Calculated properties

With r2SCAN, we obtain for a defect pair of a carbon substitutional and oxygen at an interstitial site in silicon-I (charge 0, Cs symmetry, local vibrational mode: the 4th highest of 5) a harmonic ¹⁶O → ¹⁸O isotope shift for the defect O atom of -0.8 1/cm and a harmonic isotopic shift Δν relative to ¹²C on ¹³C labeling of the defect's C atom of -9.0 1/cm.

With r2SCAN, we obtain for a defect pair of boron substituting for silicon and fluorine at an interstitial site in 4H-silicon carbide in P6_3mc (4H polytype, charge 0, Cs symmetry, local vibrational mode: the 4th highest of 4, in a phonon gap) (remark: its lab check passed, but had no case like this; the structure may be metastable in r2SCAN) a harmonic vibrational frequency shift on substituting ¹⁰B for the defect's ¹¹B of 8.5 1/cm.

With r2SCAN, we obtain for a defect pair of silicon substituting for hafnium and fluorine at an interstitial site in monoclinic hafnium oxide in P2_1/c (charge -1, C1 symmetry, local vibrational mode: the 4th highest of 4) (remark: its lab check passed, but had no case like this) a harmonic vibrational frequency shift on substituting ³⁰Si for the defect's ²⁸Si of -4.6 1/cm and a harmonic isotopic shift on replacing ¹⁶O with ¹⁸O at a site 1.63 Å from the defect's Si of -32.7 1/cm.